Calculations on MnTiO4 (I41md) with DFT (PBE) yield a total magnetic moment per atom of 0.0 Bohr magnetons per atom.

With r2SCAN+U, we obtain for AgCr(SO4)2 (C2/m) a total magnetic moment per atom of 0.0 Bohr magnetons per atom.

With r2SCAN+U, we obtain for LiVO2F2 (P21) a total magnetic moment per atom of 0.0 Bohr magnetons per atom.

Calculations on FeCr2S4 (C2/m) with DFT (PBE) yield a total magnetic moment per atom of 0.0 Bohr magnetons per atom. When FeCr2S4 (spinel, Fd-3m) is measured, the saturation moment per atom is 0.227 μB.

Calculations on NaMnF5 (Immm) with r2SCAN+U yield a total magnetic moment per atom of 0.0 Bohr magnetons per atom.

With r2SCAN+rVV10, we obtain for Sr2PbFeO6 (P21/c) a total magnetic moment per atom of 0.0 Bohr magnetons per atom.

Calculations on CsAuSe (Cmcm) with HSEsol yield a total magnetic moment per atom of 0.0 Bohr magnetons per atom.

Calculations on YCo2Si5 (P4mm) with r2SCAN meta-GGA yield a total magnetic moment per atom of 0.0 Bohr magnetons per atom.

Calculations on Ca2La3Sb3As (P63/mcm) with r2SCAN meta-GGA yield a total magnetic moment per atom of 0.0 Bohr magnetons per atom.

With r2SCAN meta-GGA, we obtain for SrMg2Hf3N6 (C2/m) a total magnetic moment per atom of 0.0 Bohr magnetons per atom.

Calculations on PdBe3B2 (Imm2) with r2SCAN meta-GGA yield a total magnetic moment per atom of 0.0 Bohr magnetons per atom.

With r2SCAN+rVV10, we obtain for NaMgSb (F-43m) a total magnetic moment per atom of 0.0 Bohr magnetons per atom.